[r2SCAN molecular dynamics] WSe2, recoiling W atom, 2H polytype, bonded to 6 Se, 150-atom cell at 0 K, at r2SCAN+rVV10's lattice, kicked along [-0.32 1 -0.68 -0.47], 16° from pointing at a bonded neighbour, on a line that passes 0.7 Å from the Se atom 2.4 Å ahead: maximum excursion d_max of the primary knock-on atom (PKA) following a recoil of 6.91 eV = 0.80 Å, maximum excursion d_max of the primary knock-on atom (PKA) following a recoil of 9.95 eV = 1.00 Å, maximum excursion d_max of the primary knock-on atom (PKA) following a recoil of 14.3 eV = 1.89 Å, maximum excursion d_max of the primary knock-on atom (PKA) following a recoil of 17.2 eV = 2.58 Å, maximum excursion d_max of the primary knock-on atom (PKA) following a recoil of 20.6 eV = 3.04 Å, maximum excursion d_max of the primary knock-on atom (PKA) following a recoil of 24.8 eV = 3.63 Å
[r2SCAN molecular dynamics] ordered In0.5Ga0.5As, primary Ga recoil, ZB with CuAu ordering, 4 As nearest neighbours, 144-atom cell, 0 K, PKA direction [0.32 -1 -0.62], 23° off the nearest-neighbour bond, straight-line miss distance 1.0 Å at the As atom 2.3 Å ahead: maximum excursion d_max of the primary knock-on atom (PKA) following a recoil of 6.91 eV = 1.58 Å, maximum excursion d_max of the primary knock-on atom (PKA) following a recoil of 8.29 eV = 1.91 Å, maximum excursion d_max of the primary knock-on atom (PKA) following a recoil of 9.95 eV = 2.26 Å, maximum excursion d_max of the primary knock-on atom (PKA) following a recoil of 11.9 eV = 2.60 Å, maximum excursion d_max of the primary knock-on atom (PKA) following a recoil of 14.3 eV = 2.83 Å, maximum excursion d_max of the primary knock-on atom (PKA) following a recoil of 17.2 eV = 3.01 Å